Computed values

rhombohedral Ga2In2N3As (11-20) (space group R3m) (8.9 Å thick film) was studied in PBEsol, where its E_vac − E_VBM equals 4.71 eV.
Within PBEsol, orthorhombic AuCu4Co3Ru (space group Imm2) is found to have a DOS near EF (about ±0.4 eV) of 1.007 states/eV per atom, a spin polarization near the Fermi level of -46.07 % and a maximum spin magnetic moment on a single atom of 1.689 Bohr magnetons.
tetragonal InAu4Ca5 (space group P4/mmm) was studied in r²SCAN, where its DOS near EF (about ±0.2 eV) equals 0.574 states/eV per atom.
monoclinic PbK2SeTe (space group P21/m) was studied in HSE06, where its ΔHf equals -0.92 eV atom⁻¹.
tetragonal CrCuSr2O3S (100) (space group P4/nmm) (5.8 Å thick film) was studied in HSE06, where its mean NN distance equals 2.127 Å, its film thickness measured between the outermost atomic centers equals 4.376 Å and its minimum distance between any two atoms equals 1.810 Å.
monoclinic Sn2SeSO10 (space group C2) was studied in PBEsol, where its GH equals 28.17 GPa, its VRH Young's modulus equals 72.63 GPa, its highest Gamma-point phonon wavenumber of the calculated cell equals 1057 cm^-1, its ΔH_mix relative to SnSO5 (C2/c) and SnSeO5 (C2/c) equals 4.921 meV per atom, its ν (Hill average) equals 0.289 and its isotropic aggregate VP equals 4.668 km s⁻¹.
Within HSE06, rhombohedral NaClF2 (space group R-3m) is found to have a theoretical smallest valence-to-conduction band gap at the same k-point of 4.400 eV.
triclinic Au3GeSb (space group P-1) was studied in MS-PBEl, where its theoretical electronic band gap equals 0.00 eV.